DFT results

At the DFT (r2SCAN) level, NiCu<sub>5</sub>Al<sub>2</sub> (P4/mmm, no. 123) shows an ω<sub>p</sub> of 7.06 eV, an RMS Fermi velocity of 7.81 ×10⁵ m/s, a product of electrical resistivity ρ and carrier mean free path λ of 8.16 ×10⁻¹⁶ Ω m², a lowest Drude plasma frequency of 6.60 eV, a Drude plasma energy (maximum over directions) of 7.28 eV and a ρλ along the most favorable axis of 7.79 ×10⁻¹⁶ Ω m².
According to r2SCAN+rVV10, RbSrCl3 (Pnma) has a band-gap shift per unit pressure of 165 meV/GPa, a theoretical dE_g/d ln V of -3.62 eV, a theoretical direct band gap deformation potential ∂E<sub>g</sub>,dir/∂ln V of -3.62 eV and a K of 21.9 GPa.
At the DFT (r2SCAN) level, Ac<sub>3</sub>Ru<sub>2</sub>O<sub>10</sub> (C2/m, no. 12) shows a magnetic moment per atom of 0.00 μB per atom.
At the r2SCAN+rVV10 level, Na<sub>2</sub>CuAuTe<sub>2</sub> (P-6m2, no. 187) shows a V<sub>zz</sub>(Na) of 0.08 ×10²¹ V/m², an EFG asymmetry parameter η at the Na site of 0.00, a Na quadrupolar coupling magnitude of 0.211 MHz, a highest NQR transition frequency for Na of 0.105 MHz, a V<sub>zz</sub>(Cu) of 5.88 ×10²¹ V/m² and an EFG asymmetry parameter η at the Cu site of 0.00.